- (100)-oriented perovskite GdVO3 surface, 5.6 Å thick: HSE (remark: not the ground state) ionization potential 4.26 eV
- (101)-oriented Zn2SiO4 surface [I-42m, tetragonal], 8.1 Å thick: GGA-PBEsol ionization potential 7.18 eV
- (100)-oriented Ruddlesden–Popper NaLaTiO4 surface, 3.7 Å thick: GGA-PBEsol ionization potential 5.69 eV
- (110)-oriented In2NAs surface [Pmc21, orthorhombic], 16.9 Å thick: r²SCAN ionization potential 5.08 eV
- (100)-oriented In3Al2AsSb4 surface [I-4m2, tetragonal], 8.9 Å thick: r²SCAN ionization potential 4.79 eV
- (001)-oriented CuGaOS surface [P21/c, monoclinic], 14.7 Å thick: GGA-PBEsol ionization potential 4.93 eV
- SbS2, 2D form: HSE (remark: doubtful: the cell's symmetry or starting geometry may have kept it from a lower structure) ionization potential 5.27 eV
- (010)-oriented AgZnGaTe3 surface [Cm, monoclinic], 6.5 Å thick: GGA-PBEsol ionization potential 5.12 eV
- (100)-oriented ordered Cd0.2Zn0.8Te surface [I-4, tetragonal], 4.9 Å thick: r²SCAN ionization potential 5.57 eV
- (0001)-oriented BaMg3 surface [P63/mmc, hexagonal], 5.4 Å thick: HSE ionization potential 2.61 eV
- AgVF6 [C2/m], (100) surface, 7.8 Å film: HSE ionization potential 8.71 eV
- Ni2PtF8, film, in (001) orientation,, ~8 Å thick, indexed on the ordered crystal's axes, outermost F replaced by H: GGA-PBEsol ionization potential 5.77 eV
- (110)-oriented In2SnSe surface [I-42d, tetragonal], 4.5 Å thick: DFT-LDA ionization potential 5.01 eV
- (100)-oriented ordered In0.2Al0.8N surface [I-4, tetragonal], 3.5 Å thick: HISS ionization potential 6.72 eV
- (001)-oriented Sc4CSn2 surface [I4/mmm, tetragonal], 7.4 Å thick: r²SCAN ionization potential 3.90 eV
- HgZnS2 [Pna21], (010) surface, 15.9 Å film: r²SCAN+SOC ionization potential 6.02 eV
- (100)-oriented Ca2CdSbBi surface [Cmc21, orthorhombic], 4.7 Å thick: HSE ionization potential 4.64 eV
- (001)-oriented HgP2 surface [P43212, tetragonal], 19.6 Å thick: GGA-PBEsol ionization potential 4.82 eV
- (11-20)-oriented CsLaTe2 surface [R-3m, rhombohedral], 11.7 Å thick: r²SCAN ionization potential 4.23 eV
- (110)-oriented Sn2HgS3 surface [I4/mmm, tetragonal], 11.5 Å thick: DFT-LDA ionization potential 4.62 eV
- MgZn3SSe3 [P3m1], (11-20) surface, 4.0 Å film: HSE ionization potential 6.87 eV
- (100)-oriented RbKCaH4 surface [I4mm, tetragonal], 6.6 Å thick: DFT-LDA ionization potential 4.00 eV
- Ag2SnTe3 [Cmc21], (110) surface, 13.5 Å film: HSE ionization potential 5.44 eV
- (110)-oriented ordered Cs0.8K0.2Au surface [P4/mmm, tetragonal], 8.8 Å thick: GGA-PBEsol ionization potential 3.40 eV